Computed values

rev-vdW-DF2 gives the reaction MoI* → Mo* + I* on Mo(110) a Mo-I bond length in the transition state (breaking bond) of 4.18 Å, a rigid-slab imaginary frequency at the first-order saddle point, given as a positive number of 42 cm^-1, a net Bader charge on the adsorbate in the activated complex of -0.51 e and a ΔE_ZPE‡ for the forward reaction of 0.00 eV.
rev-vdW-DF2 predicts that MoO2I2* → MoO2I* + I* on the Si-terminated Mo3Si(110) surface (remark: it probably has a faster way to split) has a Mo-I bond length in the transition state (breaking bond) of 3.97 Å, a rigid-slab imaginary frequency at the first-order saddle point, given as a positive number of 40 cm^-1, a net Bader charge on the adsorbate in the activated complex of -2.30 e and a ΔE_ZPE‡ for the forward reaction of -0.03 eV.